Simulation summary

| Crystal | Space group | Case | Method | Result |
|---|---|---|---|---|
| MnFe3 | Pmm2 | - | DFT (PBEsol) | maximum distance from Mn to its first-shell neighbors 2.455 angstrom |
| orthorhombic MnFe2 | Fmmm | -1.5% biaxial strain in the (001) plane | DFT (PBEsol) | maximum distance from Mn to its first-shell neighbors 2.417 angstrom; strain perpendicular to the (001) plane 1.039 % |
| orthorhombic MnFe2Ni3 | Pmmm | - | DFT (PBEsol) | maximum distance from Mn to its first-shell neighbors 2.479 angstrom |
| orthorhombic MnSnBi | Fmmm | -1.5% biaxial strain in the (010) plane | DFT (PBE) | maximum distance from Mn to its first-shell neighbors 2.956 angstrom; strain perpendicular to the (010) plane 1.131 % |
| MnCr2S4 | C2/m | +1.2% uniaxial strain along [010] | DFT (PBEsol) | maximum distance from Mn to its first-shell neighbors 2.463 angstrom; mean ε_trans -0.257 % |
| layered Li2MnO3 | C2/m | at 3 GPa | DFT-LDA | maximum distance from Mn to its first-shell neighbors 1.880 angstrom; volume change -2.154 % |
| MnFeNi2 | Cmmm | +2.4% biaxial strain in the (100) plane | DFT (PBEsol) | maximum distance from Mn to its first-shell neighbors 2.531 angstrom; strain perpendicular to the (100) plane -1.238 % |
| monoclinic Mn2STe | P21/m | -0.8% uniaxial strain along [001] | DFT (PBE) | maximum distance from Mn to its first-shell neighbors 2.875 angstrom; mean ε_trans 0.203 % |